Computed values

| Crystal | Case | Theory | Remark | Result |
|---|---|---|---|---|
| reaction of Ta(CH3)(NH2)2Cl2 with NH3 to form Ta(NH2)3Cl2 and CH4 in the gas phase | - | r2SCAN-D4//ωB97X-D3(BJ) | the same calculation in ωB97M-V missed its lab check on transition metals' reaction enthalpies | H(products) − H(reactants) at 298 K -109.4 kJ mol⁻¹ |
| gas-phase abstraction reaction Al(CH3CH(CH3)O)(CH3)2 + Br → Al(CH3C(CH3)O)(CH3)2 + HBr | - | CCSD(T)//ωB97X-D3(BJ) | - | H(products) − H(reactants) at 298 K 25.2 kJ mol⁻¹ |
| gas-phase ligand exchange WH2Cp2 + SiH3N(CH3)2 → WH(N(CH3)2)Cp2 + SiH4 | - | PBE0-D3(BJ)//ωB97X-D3(BJ) | not checked against measurements | H(products) − H(reactants) at 298 K 74.6 kJ mol⁻¹ |
| gas-phase ligand exchange Co(acac)2 + AlH(CH3)2 → CoH(acac) + Al(acac)(CH3)2 | acac: acetylacetonate | r2SCAN-D4//ωB97X-D3(BJ) | not checked against measurements | H(products) − H(reactants) at 298 K -72.7 kJ mol⁻¹ |
| the gas-phase silylation Sn(CH3)4 + Si2H6 → Sn(SiH3)(CH3)3 + SiH3CH3 | - | CCSD(T)//ωB97X-D3(BJ) | not checked against measurements | H(products) − H(reactants) at 298 K -33.5 kJ mol⁻¹ |
| gas-phase formation of Al(CH3)BrCl and BBr2CH3 from Al(CH3)2Cl and BBr3 via ligand exchange | - | PBE0-D3(BJ)//ωB97X-D3(BJ) | not checked against measurements | H(products) − H(reactants) at 298 K -105.7 kJ mol⁻¹ |
| protolysis of Rh(EtCp)(CO)2 with CH3CH2OH in the gas phase, yielding Rh(CH3CH2O)(CO)2 + EtCpH | EtCpH: 1-ethylcyclopentadiene | r2SCAN-D4//ωB97X-D3(BJ) | the same calculation in ωB97M-V missed its lab check on transition metals' reaction enthalpies | H(products) − H(reactants) at 298 K 139.8 kJ mol⁻¹ |
| gas-phase silylation reaction Sb(N(CH3)2)3 + SiH4 → Sb(N(CH3)2)2(SiH3) + HN(CH3)2 | - | ωB97M-V//ωB97X-D3(BJ) | not checked against measurements | H(products) − H(reactants) at 298 K 5.3 kJ mol⁻¹; reaction Gibbs energy ΔrG at 100 °C and 1 bar -11.4 kJ mol⁻¹; reaction Gibbs energy ΔrG at 200 °C and 1 bar -15.9 kJ mol⁻¹; reaction Gibbs energy ΔrG at 300 °C and 1 bar -20.5 kJ mol⁻¹; reaction Gibbs energy ΔrG at 400 °C and 1 bar -25.1 kJ mol⁻¹ |
| the gas-phase protolysis RuF5 + HI → RuF4I + HF | - | CCSD(T)//ωB97X-D3(BJ) | the same calculation in ωB97M-V missed its lab check on transition metals' reaction enthalpies | H(products) − H(reactants) at 298 K -135.6 kJ mol⁻¹ |
| gas-phase formation of Rh(CH3)Cl2 and In(CH3)2Cl from RhCl3 and In(CH3)3 via ligand exchange | - | PW6B95-D3(BJ)//ωB97X-D3(BJ) | not checked against measurements; a ground state's spin is unsure | H(products) − H(reactants) at 298 K -153.9 kJ mol⁻¹ |
| gas-phase formation of SnH4 and BH2CH3 from SnH3(CH3) and BH3 via ligand exchange | - | PBE0-D3(BJ)//ωB97X-D3(BJ) | not checked against measurements | H(products) − H(reactants) at 298 K -37.6 kJ mol⁻¹ |
| the gas-phase silylation Ir(cod)Cp + SiH4 → Ir(SiH3)(cod) + CpH | cod: 1,5-cyclooctadiene | PW6B95-D3(BJ)//ωB97X-D3(BJ) | not checked against measurements | H(products) − H(reactants) at 298 K 196.5 kJ mol⁻¹ |